Crystal & Space group & System & Method & Electronic DOS in a window of about ±0.2 eV centered on the Fermi energy [states/eV per atom] & Energy relative to the unstrained structure [meV per atom] & avg. in-plane stress (+ = tension) [GPa] \\
\hline
Pd7Ti & I4/mmm & +1.2% (100) biaxial strain & r2SCAN & 0.772 & 1.974 & 1.971 \\